Calculated properties

Task: estimate the r2SCAN+SOC result for the (110) tetragonal ordered Cd0.5Hg0.5S surface (space group #122) (thickness t = 8.3 Å).
Answer: EA 4.51 eV

Q: What does r2SCANh give for a neutral Rb interstitial in cubic RbNiF3 (space group Pm-3m) (30-atom cell) (remark: doubtful: the run may have ended in a false, metastable or unconverged electronic or spin state)?
A: The theoretical maximum bandgap in the neighbourhood of the Fermi energy is 3.921 eV, the theoretical E_gap (HOMO-LUMO) is 0.000 eV, the total spin magnetic moment of the cell is 0.000 μ_B and the maximum site-projected spin moment is 1.744 μ_B.

Q: What does DFT-HSE06 give for O substituting for N (O_{N}) (site 4 of 6) in monoclinic TiVW4N6 (space group #6) (on 1 of 12 sublattice sites)?
A: The energy of substitution is 0.23 eV.

Q: What does DFT-PBEsol give for a neutral Si monovacancy (V_{Si}) in tetragonal Cu2SiTe4 (space group #121) (35-atom cell, μi = μi(pure element))?
A: The E_f is 1.27 eV.

Task: estimate the DD-r2SCANH result for monoclinic In4GaAl3P8 (space group #8).
Answer: theoretical maximum bandgap in the neighbourhood of the Fermi energy 2.208 eV and theoretical E_gap (HOMO-LUMO) 2.208 eV

Q: What does DFT-PBEsol give for Ba2PdTe (space group Imma)?
A: The average electron effective mass is 0.45 m0.

Task: estimate the DFT-r2SCAN result for orthorhombic ordered ZnS0.625Se0.375 (space group #25).
Answer: lattice parameter along the a axis 3.883 Å, unit-cell edge length b 15.56 Å and cell length c 5.483 Å

Task: estimate the PET-OMat-S (machine-learned potential) result for neutral antisite Ag on the Cu sublattice (Ag_{Cu}) (site 1 of 6) in monoclinic Ag5Cu6Al (space group #8) (36-atom cell, μi = μi(pure element)).
Answer: E_f 0.31 eV

Q: What does PBEsol+SOC give for rhombohedral Li2MgCoF6 (space group #146)?
A: The magnetic moment is 0.30 μ_B/atom.

Q: What does DFT-PBEsol give for a (11-20)-oriented film of RbCrVCl6 (~9 Å thick, outermost Cl replaced by Br)?
A: The EA is 4.91 eV.

Task: estimate the DFT-HSE06 result for F substituting for O in FeC6N6H8O2 (space group C2/m) (1 in 4).
Answer: theoretical E_gap (HOMO-LUMO) 0.653 eV, total spin magnetic moment of the cell 7 μ_B and maximum site-projected spin moment 3.634 μ_B

Q: What does HISS give for a neutral S vacancy (site 3 of 5) in Mg2Zn4S5Se (space group Cm) (36-atom cell) (remark: doubtful: the step to a band edge, which was taken from another method's bands, may not hold here)?
A: The theoretical maximum bandgap in the neighbourhood of the Fermi energy is 3.804 eV and the theoretical E_gap (HOMO-LUMO) is 3.804 eV.

Experiment gives bulk SnS (orthorhombic, Pnma) a smallest direct gap of 1.3 eV.
Task: estimate the DFT-HSE06 result for the (100) surface of SnS (space group I4/m) (11.1 Å film).
Answer: theoretical Eg^dir 2.215 eV

Q: What does DFT-HSE06 give for vanadium substituting for Ga in tetragonal Ga2S2Te (space group #109) (on 1 of 12 sublattice sites) (remark: doubtful)?
A: The theoretical maximum bandgap in the neighbourhood of the Fermi energy is 2.004 eV.

Q: What does optPBE-vdW give for a neutral Co monovacancy (V_{Co}) (site 3 of 3) in orthorhombic Co3Ni5 (space group #25) (32 atoms per supercell)?
A: The density of states N(E) averaged over approximately EF ± 0.4 eV is 1.295 states/eV per atom, the near-EF spin polarization is -65.53 %, the total spin magnetic moment of the cell is 30.35 μ_B and the maximum site-projected spin moment is 1.725 μ_B.

Q: What does DFT-HSE06 give for Nb substituting for Sc (Nb_{Sc}) (site 2 of 2) in tetragonal Sc3ZrGa12 (space group #123) (on 1 of 6 sublattice sites)?
A: The density of states N(E) averaged over approximately EF ± 0.4 eV is 0.327 states/eV per atom.

Task: estimate the DFT-HSE06 result for orthorhombic NbPd5Si (space group #65).
Answer: density of states N(E) averaged over approximately EF ± 0.4 eV 0.549 states/eV per atom

Q: What does DFT-r2SCAN give for the (10-10) surface of Sc3FeIn3Ge2 (space group P-62m) (18.3 Å film)?
A: The theoretical VBM–CBM gap is 0.00 eV.

Q: What does DFT-r2SCAN give for Na substituting for Al (Na_{Al}) in purple plague (AuAl2) (space group #225) (12.5% Na-doped)?
A: The density of states N(E) averaged over approximately EF ± 0.4 eV is 0.321 states/eV per atom.

Q: What does SevenNet-l3i5 (machine-learned potential) give for N substituting for O in La3ScO (space group R-3m) (1 in 7)?
A: The energy of substitution is 3.20 eV.

Task: estimate the SCAN+rVV10 result for tetragonal BeAg2SnTe4 (space group #121) (remark: doubtful: the average over energy may be far from the value at the Fermi level itself, and can even change the other way).
Answer: density of states N(E) averaged over approximately EF ± 0.4 eV 0.217 states/eV per atom

Q: What does DFT-HSE06 give for trigonal CaMg2AsSb (space group #156)?
A: The theoretical Eg^dir is 1.686 eV.

Q: What does LDA+SOC give for a nanosheet of monoclinic HfSnS2Te2 (space group #10) (2 layers thick) (remark: doubtful)?
A: The work function is 5.59 eV.

Task: estimate the OFR2 result for O substituting for N (O_{N}) (site 2 of 7) in rhombohedral Hf2Zr2Ti3N7 (space group #160) (4.76% O-doped).
Answer: density of states N(E) averaged over approximately EF ± 0.4 eV 0.379 states/eV per atom